Q: What does r2SCAN give for Pt on Ni's site next to a vacancy of Ni in MnP-type NiSi (Pnma) (in the lowest form on its migration path) (remark: a rival form or path lies close; not checked against measurements)?
A: The relaxation volume is 3.7 Å^3.

Q: What does PBE0-D3(BJ) give for gaseous MgCpBr?
A: The R(Mg-C), central atom-ligand is 2.293 Å, the R(Mg-Br), central atom-ligand is 2.336 Å, the partial charge on the central Mg from IAO population analysis is 1.65 e and the net atomic charge of the central magnesium atom by Bader partitioning is 1.68 e.

Task: estimate the r²SCAN with semicore states result for a Ga atom (bonded to 4 O at 1.80 to 2.00 Å) in amorphous In-Ga-Zn oxide (In:Ga:Zn = 1:4:1) (defect-free, quenched sample 2) (remark: such values missed their lab check; a learned potential made the glass; the sign means little, as η is near 1).
Answer: C_Q (e²qQ/h) of ⁷¹Ga -28.0 MHz

Q: What does ωB97M(2)//PBE0-D3(BJ) give for the gas-phase reaction Rh(allyl)(chd) + NH3 → Rh(NH2)(chd) + propene (chd: 1,3-cyclohexadiene) (remark: not checked against measurements; the saddle lies below the separated products; the barrier from the reactants' complex may be much higher)?
A: The apparent enthalpy barrier of the single step at 298 K, relative to infinitely separated reactants is 85.0 kJ mol⁻¹.

Q: What does r²SCAN + one-dimensional multiphonon theory with HSE06 coupling give for F on O's site next to interstitial H in monoclinic HfO2 (P21/c) (on the O site with 4 Hf neighbours at a mean 2.20 Å, net spin 1 μB at charge -1 and 0 μB at charge -2, in a metastable form at charge -1) (remark: it has rearranged away from the named sites; one charge is never the lowest (negative U); such values missed their lab check badly, and real capture can be far faster)?
A: The direct multiphonon electron capture cross-section at 300 K, charge state -1 is 6.2e-18 cm².

Task: estimate the r²SCAN+rVV10 result for the band of the bend of OH bonded to Al (mixed with the Al-O stretch of OH bonded to Al; 6 modes per cell) on AlN(10-10), with one OH on each top Al and one H on each top N (0.9 nm² cell).
Answer: ω_harm (lowest mode of the band) 793 cm^-1 and highest harmonic normal-mode frequency within the band 854 cm^-1

Task: estimate the LDA result for a (100) superlattice of rutile TiO2 and GeO2 (3 and 3 cation planes in turn, stress-free, space group P2/m, the ideal rutile cell's axes) (remark: not checked against measurements).
Answer: a 4.483 Å, cell length b 4.463 Å, c-axis length 2.888 Å, volume per f.u. 28.89 Å^3 and maximum angular distortion of the unit cell from 90° 0.1 °

Task: estimate the LAK on r²SCAN geometries result for an O atom (bonded to 2 In and 1 Ga; 2.92 Å from the defect) at an O vacancy holding one H (charge -1; as H on metal; the missing O was bonded to 3 In and 1 Zn; nearest metals In at 1.7 Å, In at 2.1 Å, In at 2.5 Å, In at 2.7 Å and Zn at 3.7 Å) in amorphous phase of In-Ga-Zn-O with 3:1:2 cation stoichiometry (remark: such values missed their lab check; a learned potential made the glass; it may ionize in a larger cell; metals trap two of the electrons, and in HSE06 such forms are almost never as stable as charge +1).
Answer: nuclear quadrupole coupling constant C_Q of ¹⁷O 4.72 MHz

Task: estimate the RPBE//rev-vdW-DF2 result for Al(N(CH₃)₂)F₂* → Al(N(CH₃)₂)F* + F* on the Al/Rh-terminated RhAl(110) surface.
Answer: forward activation barrier from the adsorbed reactant 0.70 eV and transition-state energy relative to the gas-phase reactant -0.55 eV

Task: estimate the transition-state theory on RPBE with r²SCAN+rVV10's prefactor result for an isolated Ir adatom at an Ag-alloyed A-type step edge on Ir(111) (Ag in alternate edge sites) (remark: the same calculation in r2SCAN+rVV10 missed its lab check on barriers; the adatom is metastable, as it's lower once it enters or rearranges the surface; the added element's arrangement is assumed).
Answer: k_terrace per path for hopping (T = 25 °C) 330 s⁻¹, k_terrace per path for hopping (T = 100 °C) 33000 s⁻¹, k_terrace per path for hopping (T = 250 °C) 6.4e+06 s⁻¹ and k_terrace per path for hopping (T = 400 °C) 1.2e+08 s⁻¹

Task: estimate the PBEsol + defect scattering theory result for interstitial Cl in Ta (Im-3m).
Answer: specific residual resistivity (dilute limit) 6.98 μΩ cm per at.%

Q: What does ωB97M-V/C-PCM//B3LYP-D4 with no outer waters and a literature proton hydration energy give for the aqueous half-reaction [Ni(H2O)6]³⁺ + e⁻ ⇌ [Ni(H2O)6]²⁺ (remark: the same calculation in ωB97M-V/SMD missed its lab check)?
A: The standard electrode potential relative to the standard hydrogen electrode (SHE) is 4.70 V.

Task: estimate the RPBE-D3(0) on r²SCAN+rVV10 geometries result for one He atom on free-standing monolayer 1H-MoS2 with two neighbouring S vacancies in the upper face (at the transition state for permeation).
Answer: size of the largest atomic moment that opposes the main one (in its PAW sphere) 0.47 μB and size of the largest atomic moment (in its PAW sphere) 0.47 μB

Q: What does vdW-DF2 give for SiMe3(NHSiMe3) adsorbed on bare cubic TaN(100), distorted (coverage 0.65 per nm², reacted: split into SiC3H10N (on Ta) and SiC3H9 (on Ta), 1 Si-N bond opened) (remark: the same calculation in r2SCAN+rVV10 missed its lab check; the thin slab distorts; the surface is metastable, as it has a lower form; other products may be lower)?
A: The E_ads for reactive adsorption from the gas phase (negative if exothermic) is -1.51 eV.

Task: estimate the scalar-relativistic CCSD(T) result for an isolated pair of neutral Li and B atoms (lowest electronic state found, relative to the separate atoms) (remark: not checked against measurements).
Answer: interaction potential at an internuclear distance of 0.25 Å 307.2 eV, interaction potential at an internuclear distance of 0.3 Å 212.3 eV, interaction potential at an internuclear distance of 0.35 Å 150.1 eV, interaction potential at an internuclear distance of 0.4 Å 108.2 eV, interaction potential at an internuclear distance of 0.45 Å 79.61 eV and interaction potential at an internuclear distance of 0.5 Å 59.73 eV

Task: estimate the r2SCAN result for an In atom (bonded to 5 O at 2.02 to 2.23 Å) in amorphous InGaZnO₄ cooled from the melt at 270 K/ps (pristine, quenched model 6) (remark: such values missed their lab check, which had only other elements; a learned potential made the glass).
Answer: ¹¹⁵In C_Q -283 MHz and quadrupole asymmetry parameter η 0.44

Task: estimate the DD-PBE0 result for O-site N in amorphous Ga-Zn mixed oxide ([Ga]:[Zn] = 1:5) (in place of an O atom that had two Zn neighbors at 1.88 and 1.90 Å and one Ga neighbor at 1.98 Å) (remark: a learned potential made the glass; not checked against measurements, and a related check on crystals missed; a single hole may be bound too weakly; one site in one model; includes a lasting rearrangement of the glass).
Answer: effective electron correlation energy (U) -0.23 eV

Task: estimate the ωB97M-V//ωB97X-D3(BJ) result for gaseous In(PH3) (name: (phosphine)indium).
Answer: 2S+1 (ground state) 2

Task: estimate the PBE0-D3(BJ) result for the gas-phase reaction BMe2(NHiPr) → BHMe2 + HN=CMe2.
Answer: transition-state imaginary wavenumber (magnitude) 199 cm^-1, TS C-H bond distance (cleaving bond) 2.008 Å, TS B-N bond distance (cleaving bond) 1.749 Å and transition-state B-H bond length (bond being formed) 1.246 Å

Q: What does PBE0-D3(BJ)//ωB97X-D3(BJ) give for gaseous MoHCl⁺ (sextet, rearranged, cation of: chlorohydridomolybdenum)?
A: The ΔE_elec (quartet − sextet) is 0.54 eV.

Q: What does PBEsol give for Hf₀.₅Zr₀.₅O₂ with the monoclinic P21/c structure, Dy acceptors on 6.25% of the cation sublattice, O-site vacancies (1.56%) providing charge compensation (zero stress, one Hf₁₅Zr₁₅Dy₂O₆₃ special quasirandom structure (SQS)) (remark: not checked against measurements)?
A: The pseudocubic short-axis length is 5.148 Å, the intermediate pseudocubic lattice parameter is 5.200 Å and the longest cell edge in the pseudocubic setting is 5.310 Å.

Q: What does rev-vdW-DF2//r²SCAN+rVV10 give for the etch step Cl(g) → Cl (on the site's own Si), with none of the surface's bonds parted (the first reaction of Cl• near the Si-Si back bond of (*Si)3SiCl) on Si(111), with one H on each top Si atom (1.15 nm² cell) (remark: r2SCAN+rVV10 missed its lab check on barriers; a barrierless path may exist; a structure isn't fully relaxed; another bond may react more easily; its electronic state is in doubt; semilocal DFT tends to lower or remove radicals' barriers; the etchant has already bound at the start; the saddle may be that of another motion)?
A: The E_TS − E_IS is 0.21 eV.

Q: What does r2SCAN give for Ge-doped β-Ga₂O₃ (C2/m, 8.33% of Ga sites substituted, 3.2×10²¹ cm⁻³) (r2SCAN cell dimensions of the dopant-free crystal, periodic neutral dopants on 4-coordinate sites with O ligands, local point group m, spin-orbit effects excluded) (remark: not checked against measurements; another form is close in energy, and other methods may prefer it)?
A: The rms electron–impurity matrix element times supercell volume at momentum transfer 0.87 Å⁻¹, 1.74 eV from the band edge is 100 eV Å³.

Q: What does r²SCAN on r²SCAN+rVV10 geometries give for the reaction Si-O + NH3 → Si-NH2 + H-O of one molecule with one Si-O bond in amorphous Si4O5N2 (at one 1.62 Å bond picked as typical, with the attacked Si bonded to 3 O and 1 N, and the leaving O to 2 Si at an angle of 124° to the bond) (remark: barely checked against measurements; a learned potential made the glass; probably about 0.2 eV too low, to judge by coupled cluster on molecules; the attacked bond doesn't fully break)?
A: The ΔE‡ (relative to the separated gas molecule and glass) is 2.50 eV and the E_a (from the molecule's lowest state next to the bond) is 2.52 eV.

Task: estimate the HSE06 ΔSCF on r²SCAN+rVV10 geometries result for a C atom (in a molecule with no bond to the surface; bonded to 2 H, N and C; one of 3 alike) of intact adsorbed NEt3 on α-cristobalite SiO₂(101) slab with single (Q3) silanols at a coverage of 4.9 nm⁻² (θ = 0.61 nm⁻²) (remark: its lab check passed, but had no case like this).
Answer: C 1s binding energy (referenced to the vacuum level of the adsorbate-free surface, calibrated to one measured line) 291.56 eV

Q: What does r2SCAN give for Si solute at the Σ9(221)[11̄0] STGB in fcc Rh (Γ = 1/0.87 atoms/nm²) (remark: this method missed its lab check)?
A: The E_seg at the most favorable segregation site, relative to a substitutional site in bulk Rh (negative if bound) is -0.55 eV.

Q: What does HSE06 give for the nitrogen interstitial in monoclinic ZrO₂ (most favourable atomic arrangement for each defect charge) (remark: not checked against measurements)?
A: The defect level E(+1/-1) − E_v, hydrostatic strain with ΔV/V₀ = -1.5% is 2.581 eV, the defect level E(+1/-1) − E_v, hydrostatic strain with ΔV/V₀ = +1.5% is 2.537 eV, the Fermi level above E_V at which the stable charge state changes between +1 and -1, with -2% biaxial strain in the (001) plane is 2.580 eV, the Fermi level above E_V at which the stable charge state changes between +1 and -1, with +2% biaxial strain in the (001) plane is 2.531 eV, the defect level E(+1/-1) − E_v, uniaxially stressed along [100] to -1% strain is 2.582 eV and the defect level E(+1/-1) − E_v, uniaxially stressed along [100] to +1% strain is 2.519 eV.

Q: What does r²SCAN+rVV10 give for the band of the bend of SiH bonded to three N (the lower in wavenumber of 2 such; 15 modes per cell) on β-Si3N4(0001) with 6.0 Si-H and 6.0 NH per nm² (1.5 nm² surface cell) (remark: such values missed their lab check in r2SCAN+rVV10)?
A: The intensity-weighted mean harmonic frequency is 856 cm^-1 and the vibrational wavenumber in the harmonic approximation with hydrogen exchanged for deuterium is 648 cm^-1.

Task: estimate the r2SCAN result for oxygen vacancy in Pt(111)/a-SiO₂/Pt(111) stack (interface 2, 1.7 Å from the electrode's outermost plane, site bonded to 2 Pt and 1 Si, 9.9×10¹³ /cm²) (remark: one site in one model).
Answer: number of electrons transferred from the defect to the electrode (Bader) 1.00 and min. Si-Pt dist. across vacancy 2.33 Å

Q: What does rev-vdW-DF2//r²SCAN+rVV10 give for the reaction Zn (adatom) + Al (top layer) → Zn (top layer) + Al (adatom) (incorporation of an adatom) on bare AlN(101̄0) surface (1.23 nm² supercell) (remark: not checked against measurements)?
A: The reaction energy for incorporation (negative = exothermic) is 1.56 eV.

Task: estimate the scalar-relativistic LDA result for an isolated pair of neutral B and F atoms (lowest electronic state found, spin-unrestricted) (remark: unlike r2SCAN's).
Answer: N_α − N_β at R = 0.25 Å 0.00

Q: What does PBE0-D3(BJ)//ωB97X-D3(BJ) give for gaseous AlF3(py) (name: trifluoro(pyridine)aluminium) (remark: not checked against measurements)?
A: The IE_v is 10.97 eV, the adiabatic ionization energy (AIE) is 10.57 eV, the vertical first electron affinity is 0.74 eV, the adiabatic electron affinity is 1.21 eV and the VDE (anion) is 1.54 eV.